Simulation summary

## encounter complex for gas-phase conversion of RhHCl2 and BH3 into RhH2Cl and BH2Cl by ligand exchange, spin multiplicity 3
ωB97X-D3(BJ) results
H-B Mayer bond order (additional bond between the two reactants): 0.58
total Hirshfeld charge on the first reactant's atoms: 0.05 e
net spin population on the first reactant's atoms: 1.78